{"formula": "monoclinic ZrO2", "sg": "P21/c", "xc": "r²SCAN", "energy liberated by reaction with solid Al [eV per Al atom]": 0.49, "first-step aluminum uptake by weight of starting material [%]": 73.0}
{"formula": "Zr2Al", "sg": "I4/mcm, no. 140", "xc": "r²SCAN", "remark": "the crystal is unstable", "energy liberated by reaction with solid Al [eV per Al atom]": 1.44}
{"formula": "Sc2O", "sg": "I4_1/amd, no. 141", "xc": "r²SCAN", "energy liberated by reaction with solid Al [eV per Al atom]": 1.40, "first-step aluminum uptake by weight of starting material [%]": 14.6}
{"formula": "DyAl3", "sg": "Pm-3m, no. 221", "xc": "r²SCAN", "remark": "the crystal is unstable", "energy liberated by reaction with solid Al [eV per Al atom]": 0.00}
{"formula": "LaMnSi2", "sg": "Cmcm, no. 63", "xc": "r²SCAN", "energy liberated by reaction with solid Al [eV per Al atom]": 0.27, "first-step aluminum uptake by weight of starting material [%]": 21.6}
{"formula": "TbAl2Ge2", "sg": "P-3m1", "xc": "r²SCAN", "energy liberated by reaction with solid Al [eV per Al atom]": 0.00, "first-step aluminum uptake by weight of starting material [%]": 0.0}
{"formula": "FeZn", "sg": "P4/mmm", "xc": "r²SCAN", "remark": "the crystal is unstable", "energy liberated by reaction with solid Al [eV per Al atom]": 1.00}
{"formula": "rock-salt LaO", "xc": "r²SCAN", "remark": "the crystal is unstable", "energy liberated by reaction with solid Al [eV per Al atom]": 1.34}
{"formula": "Ta3Al2C", "sg": "P4_132, no. 213", "xc": "r²SCAN", "energy liberated by reaction with solid Al [eV per Al atom]": 0.39, "first-step aluminum uptake by weight of starting material [%]": 4.4}
{"formula": "Nb4O5", "sg": "Cmmm, no. 65", "xc": "r²SCAN", "remark": "the crystal is unstable", "energy liberated by reaction with solid Al [eV per Al atom]": 2.61}
{"formula": "Pa3Al", "sg": "I4/mmm, no. 139", "xc": "r²SCAN", "energy liberated by reaction with solid Al [eV per Al atom]": 0.51, "first-step aluminum uptake by weight of starting material [%]": 18.7}
{"formula": "EuRuSi2", "sg": "P2_1/m, no. 11", "xc": "r²SCAN", "energy liberated by reaction with solid Al [eV per Al atom]": 0.49, "first-step aluminum uptake by weight of starting material [%]": 17.5}
{"formula": "NdAu2Al2", "sg": "P4/nmm", "xc": "r²SCAN", "energy liberated by reaction with solid Al [eV per Al atom]": 0.31, "first-step aluminum uptake by weight of starting material [%]": 6.8}
{"formula": "LaYO3", "sg": "Ibca, no. 73", "xc": "r²SCAN", "remark": "the crystal is unstable", "energy liberated by reaction with solid Al [eV per Al atom]": 0.54}
{"formula": "tetragonal Pt3Al", "sg": "P4/mbm, no. 127", "xc": "r²SCAN", "energy liberated by reaction with solid Al [eV per Al atom]": 2.26, "first-step aluminum uptake by weight of starting material [%]": 2.2}